{"compound": "Ca3NF3", "space_group": "P21/m", "method": "DFT (PBEsol)", "polycrystalline shear modulus in the Voigt-Reuss-Hill approximation [GPa]": 38.83, "polycrystalline Young's modulus (Hill) [GPa]": 97.05, "ν_VRH": 0.250, "polycrystalline longitudinal sound velocity [km/s]": 6.194, "transverse wave speed cT in a polycrystalline solid [km/s]": 3.578}